Simulation summary

V2BeB5 [Cm] by r2SCAN → density 4.26 g/cc, energy above the convex hull of competing phases 127 meV atom⁻¹, atomization energy per atom 5.99 eV atom⁻¹, electronic density of states at the Fermi level N(E_F) 0.23 per eV per atom
KAu [Fm-3m], (110) surface by r2SCAN+rVV10 → specific surface energy 0.30 J/m2
ScHf2N3 [P6_3mc], spin-orbit: if heavy by the Boltzmann equation for a metal (on r2SCAN's electron-phonon coupling, with PBEsol's spin-orbit correction) → intrinsic (phonon-limited) resistivity ρ_e-ph at T = 300 K (r²SCAN plus SOC correction, if any) 24.99 uOhm cm, ρ_ph(300 K) along the best-conducting direction (r2SCAN, SOC-corrected where applicable) 19.74 uOhm cm, r2SCAN electrical resistivity anisotropy ratio (max/min, including any SOC correction) 1.46, electron mean free path λ at 300 K (r2SCAN, with any SOC correction) 12.7 nm, Drude momentum relaxation time of electrons at 300 K in r2SCAN, with any spin-orbit coupling correction included 20.6 fs, r2SCAN resistivity of a square wire of width 8 nm at 300 K, including any spin-orbit correction 43.8 uOhm cm
ScPtP [F-43m] by r2SCAN+rVV10 → heat of formation -1.23 eV atom⁻¹